Simulation summary

Calculations on Cu at the Ti position (Cu$_{Ti}$) in rutile O$_2$Ti in P4$_2$/mnm, no. 136 (charge -1, spin 1, about D2h symmetry, nucleus: Ti with 6 O at 1.92 to 2.04 Å, 3.52 Å from the atom with the most spin, mean of 4 alike) with r2SCAN on HSE06 geometries (remark: hardly checked against measurements for such a metal; in a test radical the isotropic part was over 25% off the all-electron value) yield a ⁴⁷Ti Fermi contact term a$_{iso}$ of -0.67 MHz and an anisotropic HFCC b(⁴⁷Ti) in A∥ = A$_{iso}$ + 2b of -0.22 MHz.